DFT results

| formula | space group | system | theory | remark | result |
|---|---|---|---|---|---|
| C54 TiSi2(001)/wurtzite AlN(000-1) (N-terminated) coincidence interface with Cl at a substitutional Ti site | - | one solute atom per 0.79 nm², matched at 4:9 surface cells, rotated by 0.1°, AlN strained by 2.5% and 1.9%, with a the shortest axis and c the longest | RPBE | not checked against measurements; an idealized interface, with no sites tried inside the AlN; the solute relaxes over 1 Å off that site | lowest segregation energy, referenced to a substitutional site in bulk TiSi2 (negative values favour segregation) -2.90 eV |
| H interstitial defect in a low-density amorphous InGaZnO4 network (5.53 g cm⁻³) | - | - | DD-PBE0 | a learned potential made the glass; not checked against measurements | σ of the lowest one-hop proton barrier to another O over sites, charge +1 0.27 eV |
| substitutional Mo at the Ti site 0.6 Å below the Si/Ti-terminated C54-TiSi2(131) surface | - | axes a < b < c | RPBE on rescaled rev-vdW-DF2 geometries | the same calculation in rev-vdW-DF2 missed its lab check on pure metals | substitutional energy of Mo at the Ti site (μ_Mo and μ_Ti from the pure solids) 0.05 eV; energy of segregation from the corresponding site 4.6 Å deep to this site (negative if favorable) -0.08 eV |
| reaction Ir(EtCp)(cod)* → Ir(cyclo[CCH2CH2CHCHCH2CH2CH])(EtCp)* + H* on Ir(211) precovered with 7.7 O per nm² | - | 1.82 nm² cell, cod: 1,5-cyclooctadiene | optB88-vdW//rev-vdW-DF2 | the same calculation in rev-vdW-DF2 missed its lab check on clean surfaces' barriers; the barrier may be too high, as the path starts above the reactants' lowest state; any barrier to entering the layer is left out | transition-state energy referenced to the vapour-phase reactant -0.35 eV |
| titanium monoaluminide (TiAl) | P4/mmm, No. 123 | freestanding 2.31 nm thick membrane with (111) surface orientation, made, indices of the four-atom cell, 10 atomic layers, 300 K, current along [11-2] | RPBE on rescaled r²SCAN geometries | not checked against measurements; a lower magnetic state may have been missed; functionals differ widely on its moments | ballistic electrical conductance per unit width with a rigid -0.2 eV shift of the Fermi level 15.1 G₀/nm; ballistic electrical conductance per unit width with a rigid -0.1 eV shift of the Fermi level 14.1 G₀/nm; ballistic electrical conductance per unit width with a rigid +0.1 eV shift of the Fermi level 14.0 G₀/nm; ballistic electrical conductance per unit width with a rigid +0.2 eV shift of the Fermi level 14.9 G₀/nm |
| metallic rhodium (Rh) | Fm-3m, No. 225 | gallium atoms randomly occupying rhodium lattice sites, 2.9 per 100 lattice sites | DFT (PBEsol) | - | typical nearest-neighbor distance d(Ga–Ga) 4.16 Å; typical d_NN(Ga→Rh) 2.65 Å; typical nearest-neighbor distance d(Rh–Rh) 2.66 Å |
| α-quartz silicon dioxide | - | interstitial sodium atom paired with a nitrogen-for-oxygen substitution (Na_i–N_O), charge +1, spin 1/2, about C1 symmetry, nucleus: O with 2 Si at 1.60 to 1.61 Å, 2.69 Å from the atom with the most spin | DD-PBE0 on HSE06 geometries | - | ¹⁷O Fermi contact term -3.25 MHz; ¹⁷O anisotropic hfi parameter (A∥ − a)/2 -3.17 MHz; nuclear quadrupole coupling constant of ¹⁷O -5.45 MHz; net unpaired spin inside the atomic Voronoi polyhedron 0.015 electrons |
| w-Al0.67Sc0.33N:Y with Y at 16.7% of cation sites | - | (0001) film at -1% biaxial strain, one quasi-random Al24Sc16Y8N48 cell, uniform polarization reversal through the layered hexagonal structure | DFT-LDA | not checked against measurements | switching barrier E_b 167.8 meV per formula unit; energy of the switched state relative to the initial state, with the dopant sites unchanged -0.2 meV per formula unit |
| beryllium- and germanium-codoped wurtzite AlN, with 4.17% and 4.17% of cation sites occupied, respectively | - | stress-free, one quasi-random Al44Be2Ge2N48 cell, lowest unconstrained path found for polarization reversal in 48 formula units | DFT-LDA | not checked against measurements | switching barrier E_b 93.4 meV per formula unit |
| C-type yttrium(III) oxide | - | nitrogen-for-oxygen substitution paired with a germanium-for-yttrium substitution (N_O–Ge_Y), charge -1, spin 1/2, on the Y site with 6 O at a mean 2.28 Å, about C1 symmetry, nucleus: O with 3 Y at 2.15 to 2.21 Å, 2.84 Å from the atom with the most spin | hybrid DFT (HSE06) | this charge is never the stable one | ¹⁷O Fermi contact term -10.6 MHz; ¹⁷O anisotropic hfi parameter (A∥ − a)/2 -2.28 MHz; nuclear quadrupole coupling constant of ¹⁷O 0.82 MHz; quadrupole asymmetry parameter 0.80; net unpaired spin inside the atomic Voronoi polyhedron 0.019 electrons; PAW-sphere s spin population of the atom 0.001 electrons |
| SiMe3(NMe2) adsorbed on bare NiO(100) | - | coverage 0.73 per nm², intact | rev-vdW-DF2//r²SCAN+rVV10 | not checked against measurements; no Hubbard U | energy of adsorption, negative when adsorption is favorable -1.18 eV |
| clean (10-10) surface of AlN | - | reaction Ga(CH3)3(g) → Ga(CH3)2* + CH3* (dissociative adsorption; Ga(CH3)2 goes to the N atom and CH3 to the Al atom) at two top atoms that face each other across a trough (bare Al and bare N), 1.23 nm² cell | rev-vdW-DF2//r²SCAN+rVV10 | r2SCAN+rVV10 missed its lab check on barriers; a higher saddle may lie on the way; the saddle covers only a later part of the step; the saddle covers only part of the step; the saddle may be that of another motion | reverse barrier 0.44 eV |
| a-InGaO (In:Ga = 1:5) | - | Ga atom (bonded to 5 O at 1.88 to 2.05 Å), defect-free, quenched sample 4 | HSE06 on r²SCAN geometries | such values missed their lab check; a learned potential made the glass | ⁷¹Ga quadrupolar coupling constant C_Q -19.0 MHz |
| GaN(10-10) with Ga–F and N–H capping, one per top atom, after 2.0 N per nm² have each given way to 3 F | - | reaction N(surface) + 3 HF(g) → 3 F(surface) + NH3(g), 0.99 nm² cell | HSE06//r²SCAN+rVV10 | not checked against measurements; a rebuilt layer, which a real surface needn't reach | mean reaction energy between zero coverage and this coverage -0.99 eV; incremental reaction energy, averaged from 1.0 per nm² up to this coverage -1.43 eV |
| C-type scandium(III) oxide | - | oxygen vacancy paired with a fluorine-for-oxygen substitution (V_O–F_O), charge +1 | DFT (r2SCAN) | such values missed their lab check | initial-state O 1s core-level binding energy shift relative to the pristine crystal for an atom 4.1 Å from the defect center 0.24 eV; initial-state O 1s core-level binding energy shift relative to the pristine crystal for an atom 4.2 Å from the defect center 0.22 eV; initial-state O 1s core-level binding energy shift relative to the pristine crystal for an atom 4.5 Å from the defect center 0.37 eV; initial-state O 1s core-level binding energy shift relative to the pristine crystal for an atom 5.6 Å from the defect center 0.37 eV |
| TiAlN2 | I41/amd, No. 141 | Cl at a vacancy trap on the N sublattice, Cl next to 3 Al and 3 Ti and 2 N | DFT (r2SCAN) | rough, from a coarse k-mesh | V_rel 12.2 Å3 |